Computed values

* Rb2In2As2O [C2/m], (010) facet, 6.4 Å thick layer: MACE-MPA-0 (machine-learned potential) E_surf 0.4 J m⁻²
* Ag4Cu [P4/nmm], (100) surface, 11.4 Å film: DFT-r2SCAN electron work function 4.2 eV
* LaGaSe2 [Pmc2_1]: DFT-HSE06 theoretical Eg^dir 1.604 eV
* wurtz-stannite Cu2MnSiS4, neutral antisite Si on the Cu sublattice, supercell size: 32 atoms: DFT-PBEsol total spin moment ms of the cell 19 μ_B, highest spin magnetic moment among all atomic sites 4.062 μ_B
* HfTi2SnS8 [P3m1], neutral S vacancy (site 6 of 8), supercell size: 36 atoms, reference: pure elements: MACE-MPA-0+D3(BJ) (machine-learned potential) energy of formation 2.0 eV
* Zr2Pd4ZnAl [P-3m1]: BLYP D(E) averaged from about 0.4 eV below to about 0.4 eV above EF 0.609 states/eV per atom
* Be3Nb [R-3m]: DFT-HSE06 D(E) averaged from about 0.4 eV below to about 0.4 eV above EF 0.214 states/eV per atom
* RaGa2SiSe6 [P1], neutral Se interstitial, 30-atom cell, from the pure elements: PET-MAD-S 1.6 (machine-learned potential) energy of formation 1.6 eV
* MgCd2ZnTe4 [C2]: DFT-PBEsol (remark: doubtful: it relaxed to a cell whose proportions differ from the given one's by over 8%) theoretical largest gap near EF 1.186 eV, theoretical HOMO-LUMO gap 1.186 eV
* NbTeSeI2 [C2/m]: HSEsol theoretical Eg^dir 1.679 eV
* BaMgAu2Zn [I-4m2], (100) surface, 8.7 Å film: DFT-r2SCAN electron work function 3.3 eV
* YRuSn3 [I4mm], (100) facet, 7.0 Å thick layer: mBEEF (remark: doubtful: the cell's symmetry or starting geometry may have kept it from a lower structure) electron work function 4.3 eV
* Hf4AuC2P [P-6m2], (11-20) facet, 8.3 Å thick layer: DFT-r2SCAN average nearest-neighbour interatomic distance 2.328 Å, separation of the film's two opposite outermost atomic planes 7.423 Å, closest atom–atom distance 2.153 Å
* TeAsCl [P3m1]: PET-MAD-S 1.6+D3(BJ) (machine-learned potential) volume 27 Å³/atom
* Ti4CuSi4 [C2/m], (010) facet, 3.6 Å thick layer: DFT-PBEsol electron work function 4.1 eV
* BaPt2As2 [I4/mmm], neutral H interstitial, supercell size: 25 atoms: DFT-r2SCAN largest displacement of a host atom 0.100 Å
* MgCd3S2Se2 [Amm2], substitutional Te on the Se site, 1-in-8 replacement: DFT-PBEsol theoretical largest gap near EF 0.954 eV, theoretical HOMO-LUMO gap 0.954 eV
* Bi2SSeTe [P2_1/m]: HSE06+D3 density 7.174 g/cm^3, average nearest-neighbour interatomic distance 2.825 Å, unit-cell parameter a 7.207 Å, b 4.168 Å, c 10.47 Å, β (conventional cell) 104.9 °
* cadmium(II) oxide (CdO) [P6_3/mmc], (0001) facet, 4.7 Å thick layer: r2SCAN+rVV10 IP 5.6 eV
* D024 TiNi3, (0001) facet, 18.5 Å thick layer: LDA (VWN) (remark: doubtful: it includes the strain energy of another functional's geometry) E_surf 2.6 J m⁻²
* TiMnO4 [Cccm], neutral antisite Ti on the Mn sublattice, supercell size: 36 atoms: DFT-r2SCAN total spin moment ms of the cell 15 μ_B, highest spin magnetic moment among all atomic sites 2.601 μ_B
* Fe6Co5Ni, (10-10) film, ~10 Å slab cut parallel to {211} of the cubic parent structure, with Pt occupying the outermost Fe sites: DFT-HSE06 electron work function 4.9 eV
* NaLi5Te2F2 [I4/mmm]: DFT-PBEsol Hill shear modulus 28.41 GPa, E_VRH 68.98 GPa, largest normal-mode wavenumber at the simulation cell's Brillouin-zone center 443.3 1/cm, mixing energy relative to Na3TeF and Li3TeF in the Pm-3m structure 25.55 meV atom⁻¹, Poisson's ratio (Voigt–Reuss–Hill average) 0.214, polycrystalline longitudinal elastic wave velocity vl 4.567 km s⁻¹
* MgLaCuP2 [P3m1]: DFT-PBEsol (remark: without LO-TO splitting) maximum zone-center phonon frequency (no LO-TO splitting) 377 1/cm